Simulation summary

| Formula | Symmetry | System | Theory | Result |
|---|---|---|---|---|
| MgAu2O4 | C2/c | - | r2SCAN meta-GGA | ΔEf -1.0 eV/atom |
| tetragonal LuFe2P2 | I4/mmm | (001) surface, treated as non-magnetic | r2SCAN meta-GGA | E_surf 1.6 J m⁻² |
| monoclinic GdTi4C2O4 | P2/m | - | r2SCAN meta-GGA | density ρ 5.72 g/cc; formation energy with respect to competing phases 71 meV/atom; cohesive energy 6.91 eV/atom; DOS at the Fermi level 0.32 per eV per atom |
| Ag2HgGeS4 | Pc | - | r2SCANh | magnetic moment 0.0 μB per atom |
| hexagonal KMgBi | P63/mmc | (10-12) surface | r2SCAN meta-GGA | ionization energy 3.1 eV |
| MgZnBe2Se4 | Pc | - | r2SCAN+rVV10 | bulk elastic modulus 69 GPa |
| hexagonal Sc3NbN4 | P63/mmc | (10-11) surface | r2SCAN meta-GGA | E_surf 2.2 J m⁻² |
| monoclinic ThFeGe2 | P21/m | - | r2SCAN meta-GGA | magnetic moment 0.0 μB per atom |
| CO2 phase V | - | - | r2SCAN meta-GGA | ΔEf -1.0 eV/atom |
| orthorhombic Ca24PdSn3O32 | Amm2 | (010) surface | r2SCAN meta-GGA | E_surf 1.4 J m⁻² |
| rhombohedral AlGeS3 | R-3 | - | r2SCAN+rVV10 | bulk elastic modulus 43 GPa |
| orthorhombic NiRh3 | Pmmn | - | r2SCAN meta-GGA | magnetic moment 0.8 μB per atom |
| orthorhombic MgCoIr | Cmcm | neutral Mg vacancy (VMg) | DFT (PBEsol) | M_tot(with vacancy) − M_tot(pristine) 0.61 μB |
| V3ReFeSb | Amm2 | - | r2SCAN meta-GGA | maximum local magnetic moment 2.42 μB; spontaneous magnetization 0.06 T; magnitude of the spin polarisation of the Fermi-level density of states 7 % |
| cubic CeCu4Cd | F-43m | - | r2SCAN meta-GGA | ΔEf -0.2 eV/atom |
| rhombohedral Y2MgO2Se2 | R-3m | - | HSE06 hybrid DFT | computed electronic band gap 3.5 eV |
| rhombohedral HfP2S6 | R3 | - | r2SCAN+rVV10 | density ρ 3.43 g/cc; formation energy with respect to competing phases -23 meV/atom; cohesive energy 4.37 eV/atom |
| triclinic CuGaSnSeS3 | P1 | - | HSEsol | computed direct band gap 2.00 eV; computed SOC-corrected band gap 1.98 eV; density ρ 4.58 g/cc; formation energy with respect to competing phases 45 meV/atom |
| trigonal WNiP8 | P-31c | He interstitial (He_i) | r2SCAN meta-GGA | binding energy for single-He insertion -2.60 eV; volume occupied by a single inserted He atom 6.7 Å^3; He-induced change in net cell magnetic moment (one atom added) 0.00 μB |
| monoclinic LaMgSiO4F | C2/c | - | r2SCAN meta-GGA | ΔEf -3.5 eV/atom |
| hexagonal CaRhPd6 | P63/mmc | - | r2SCAN meta-GGA | maximum local magnetic moment 1.01 μB; spontaneous magnetization 0.21 T; magnitude of the spin polarisation of the Fermi-level density of states 48 %; energy advantage of parallel spin alignment over the best alternative arrangement 42 meV per magnetic atom |
| cubic Cu24Al7Pb | Fm-3m | - | r2SCAN meta-GGA | density ρ 8.00 g/cc; formation energy with respect to competing phases 64 meV/atom; cohesive energy 3.91 eV/atom; DOS at the Fermi level 0.25 per eV per atom |
| tetragonal Au3Zn | I4/mmm | (112) surface | r2SCAN meta-GGA | E_surf 0.9 J m⁻² |
| NiTiN2 | I-42d | - | r2SCAN meta-GGA | density ρ 4.95 g/cc; formation energy with respect to competing phases 242 meV/atom; cohesive energy 5.48 eV/atom; DOS at the Fermi level 0.32 per eV per atom |